PBEsol run on a-SiO2 terminated by OH at an areal density of 4.1 nm⁻², band of the twist of CH2 bonded to two C (one mode per cell) at the reacting site after the step O-H* + O-Si(nPr)Cl2* → (O)2Si(nPr)Cl* + HCl (earlier: Si(nPr)Cl3 binds at O-H and loses Cl as HCl), 1.5 nm² cell (remark: not checked against measurements; one small patch, and a learned potential made the glass; the product may have lower forms; rough, from few k-points) finished: in-plane infrared intensity Ix + Iy per cell = 0.5 km/mol